DFT results

compound; functional; Se-Cl bond length (central atom to ligand) [Å]; Se-N bond length (central atom to ligand) [Å]; q_IAO of the central Se [e]; Bader charge of the central Se atom [e]
gaseous SeCl(NHtBu); PBE0-D3(BJ); 2.229; 1.769; 0.42; 0.71